Computed values

Task: estimate the HISS result for a Si vacancy with added H near the interface of SiO2 on the polar faces of 4H-SiC (3.2 Å into the 4H-SiC from its (0001) silicon-face interface with SiO2 (interface 1)) (remark: one site in one model; a metastable level in HSE06; the passivant doesn't stay bonded at the defect; the defect moves or rebonds away from this site; the same calculation in HSE06 missed its lab check).
Answer: position of the +3/+2 charge transition level relative to the valence-band maximum of 4H-SiC 0.71 eV